We ran r2SCAN+rVV10 on CaPbBr4 [P2/m] and found that its mean electron effective mass is 0.77 electron masses. When C12H14N6Ni [P-1] is calculated with r2SCAN+rVV10, the mean electron effective mass is 2.00 electron masses. When FeVSe2 [P21/c] is calculated with r2SCAN+rVV10, the mean electron effective mass is 1.40 electron masses. When K3(HF)2(HSO4)(SO4) [C2] is calculated with r2SCAN, the mean electron effective mass is 0.56 electron masses. We ran r2SCAN+rVV10 on TlTmSe2 [R-3m] and found that its mean electron effective mass is 0.86 electron masses. When Cs3Ce2DyS6 [C2/m] is calculated with r2SCAN+rVV10, the mean electron effective mass is 0.63 electron masses. We ran r2SCAN+rVV10 on Ba3P4 [Fdd2] and found that its mean electron effective mass is 0.81 electron masses. When YbAl2Cl8 [I41/acd] is calculated with r2SCAN+rVV10, the mean electron effective mass is 0.46 electron masses. We ran r2SCAN+U on CuNiO2 [C2/m] and found that its mean electron effective mass is 2.90 electron masses. When MnMoN2 [P63/mmc] is calculated with r2SCAN, the mean electron effective mass is 0.75 electron masses. We ran r2SCAN+U+rVV10 on Rb2NaMoCl6 [Fm-3m] and found that its mean electron effective mass is 1.10 electron masses. We ran r2SCAN+rVV10 on Cs2NaTlSb2 [Ibam] and found that its mean electron effective mass is 0.71 electron masses. We ran r2SCAN+rVV10 on La2Br5 [P21/m] and found that its mean electron effective mass is 3.20 electron masses. When Na2RaCoV2O8 [P-3] is calculated with r2SCAN+U, the mean electron effective mass is 3.00 electron masses. We ran r2SCAN on Tl2PbTa2O7 [I4/mmm] and found that its mean electron effective mass is 0.50 electron masses. When RbAlF4 (rubidium tetrafluoroaluminate) [P4/mbm] is calculated with r2SCAN, the mean electron effective mass is 0.51 electron masses. When KZnPS4 [P21/m] is calculated with r2SCAN+rVV10, the mean electron effective mass is 1.20 electron masses. We ran r2SCAN on SrZr6O2F22 [P63mc] and found that its mean electron effective mass is 42.00 electron masses. We ran r2SCAN on MgSe2 [R-3m] and found that its mean electron effective mass is 0.16 electron masses. We ran r2SCAN on EuMgRuH6 [F-43m] and found that its mean electron effective mass is 0.71 electron masses. When C3H3O2Br [Cmc21] is calculated with r2SCAN+rVV10, the mean electron effective mass is 5.80 electron masses. When Ag3MnO4 [C2/c] is calculated with r2SCAN+U, the mean electron effective mass is 1.80 electron masses. We ran r2SCAN+rVV10 on BPSe4 [I222] and found that its mean electron effective mass is 0.81 electron masses. When BaGe6N8 [Imm2] is calculated with r2SCAN, the mean electron effective mass is 0.83 electron masses. When HfZr2Ni4Bi2Sb2 [I-42m] is calculated with r2SCAN, the mean electron effective mass is 0.44 electron masses. We ran r2SCAN+rVV10 on AgAlGeSe4 [I-4] and found that its mean electron effective mass is 0.59 electron masses. When RbHo(SO4)2 [P-3] is calculated with r2SCAN, the mean electron effective mass is 0.61 electron masses. We ran r2SCAN+rVV10 on KTl3In2Cl6 [C2/m] and found that its mean electron effective mass is 0.42 electron masses. When Y4MgS7 [Cm] is calculated with r2SCAN, the mean electron effective mass is 0.64 electron masses. When Ag2HgGeS4 [Pc] is calculated with r2SCAN, the mean electron effective mass is 0.15 electron masses. We ran r2SCAN+rVV10 on Ca8As5Br [I-4] and found that its mean electron effective mass is 1.30 electron masses. When Li2UGeSe4 [P2/m] is calculated with r2SCAN, the mean electron effective mass is 5.60 electron masses.